DFT results

DFT (r2SCAN) run on Ba1 O3 Ti1 in P4mm, tetragonal perovskite structure, in tension along [111], other stresses relaxed (remark: in r2SCAN the structure is unstable, or nearly so, even before it's strained) finished: strain perpendicular to both the pulling direction and [1-10] at 8.1% axial extension = -2.0 %
PW6B95-D3(BJ)//ωB97X-D3(BJ) run on intermediate in the gas-phase formation of Ni(C2H5)2 and Zn(C2H5)Cl from Ni(C2H5)Cl and Zn(C2H5)2 via ligand exchange, singlet, with both the old and the new bonds (remark: not checked against measurements) finished: ΔH(298 K) relative to separated reactants = -129.8 kJ/mol